Calculated properties

Q: What does PBEsol give for TiYGe in I4/mmm, tetragonal?
A: The formation energy is -0.73 eV/atom.

Task: estimate the r2SCAN result for CdSn2MgTe4 in P2/m, monoclinic.
Answer: formation energy -0.46 eV/atom

Q: What does HSE06 give for Ru2Co7Y3 in R-3m, rhombohedral?
A: The formation energy is -0.24 eV/atom.

Task: estimate the HSE06 result for Mo5NbTa6 in Immm, orthorhombic.
Answer: formation energy -0.16 eV/atom